Calculated properties

Within DFT (r2SCAN), MnGeN2 (Pna21) is found to have a density of 5.46 g/cm³, an energy above competing phases of 7 meV/atom and a cohesive energy of 4.57 eV/atom. Measurements on it find a density of 5.388 g/cm³ (MgGeN2 type, orthorhombic, calculated from unit cell). rhombohedral Mg₃ZnTi₄O₁₂ (R3, No. 146) (temperature: 300) was studied in hybrid DFT (HSE06), where its lattice thermal conductivity in its best direction at 300 K by the Boltzmann equation in HSE06 equals 6.34 W/(m K), its mean lattice thermal conductivity with one isotope of each element at 300 K by the Boltzmann equation in HSE06 equals 6.21 W/(m K), its share of the heat-carrying phonons' scattering that is by four-phonon collisions at 300 K by the Boltzmann equation in HSE06 equals 7.8 %, its free path beyond which half of the heat is carried at 300 K by the Boltzmann equation in HSE06 equals 52.3 nm, its lattice thermal conductivity along a at 300 K by the Boltzmann equation in HSE06 equals 6.34 W/(m K) and its lattice thermal conductivity along b at 300 K by the Boltzmann equation in HSE06 equals 6.34 W/(m K). cubic KBaSb (F4̄3m, No. 216) was studied in DFT (r2SCAN), where its density equals 3.53 g/cm³, its energy above competing phases equals 40 meV/atom and its cohesive energy equals 2.79 eV/atom. orthorhombic Mg₂Ti₃O₈ (Pmn2₁, No. 31) was studied in r2SCANh (remark: without LO-TO splitting), where its highest zone-center phonon frequency equals 761 cm⁻¹. Within hybrid DFT (HSE06), monoclinic Ba₃Si₄P₆ (P2₁/m, No. 11) is found to have a least vertical distance from the electrons' band to the next, near its edge, in HSE06, up to 5 eV of 0.44 eV and a limited density-of-states mass of the electrons in HSE06 of 0.67 mₑ. Within DFT (r2SCAN), Lu2IBr5 (Fdd2) is found to have a formation energy of -2.00 eV per atom. Within DFT (r2SCAN), hexagonal Zr₃B₂N₂ (P6̄m2, No. 187) is found to have a density of 6.79 g/cm³, an energy above competing phases of 50 meV/atom, a cohesive energy of 7.10 eV/atom and a states at Fermi level of 0.19 per eV per atom. Within AMSET without the carriers' screening of phonons (r2SCAN's bands fitted to HSE06's, with spin-orbit coupling), tetragonal Ag₂ZnGeS₄ (P4̄2m, No. 111) (temperature: 900, bands: hse06, carriers: holes, doping: 19) is found to have a Seebeck coefficient with 10¹⁹ holes per cm³ at 900 K by AMSET of 585 μV/K, a peak power factor with holes at 900 K by AMSET of 10.7 μW/(cm K²), a peak power factor with holes at 900 K by AMSET along the best axis of 11.9 μW/(cm K²), a ratio of the best axis's peak power factor with holes at 900 K by AMSET to the worst axis's at that doping of 1.4 and a peak figure of merit with holes at 900 K for an assumed lattice of 0.72. Lu2Cu6In3GaO12 (P-31m) was studied in r2SCAN+U, where its net magnetic moment equals 0.00 μB per atom. Within DFT (r2SCAN), monoclinic CuSbTeSe (P2₁/m, No. 11) is found to have a calculated Kane energy of the transition across the least direct gap of 0.14 eV. La3AgIn2S8 (I-42d) was studied in DFT (r2SCAN), where its volume equals 25.0 Å³ per atom. Within HSE06, on the structure from r2SCAN+U, trigonal LiCr(TeO₃)₂ (P3, No. 143) is found to have an electronic permittivity of 3.96. Within r2SCAN+rVV10, the (120) surface of orthorhombic barium metaniobate (Pbam, No. 55) is found to have a surface energy of 0.97 J/m². hexagonal Rb₂W₃O₉(SeO₃) (P6₃, No. 173) was studied in DFT (r2SCAN), where its net magnetic moment equals 0.00 μB per atom. orthorhombic NaBr₂Cl (Pnma, No. 62) was studied in r2SCAN+rVV10, where its formation energy equals -1.02 eV per atom. Within r2SCAN+rVV10, the (101̄0) surface of cinnabar-type mercury(II) selenide (P3₂21, No. 154) is found to have a surface energy of 0.32 J/m².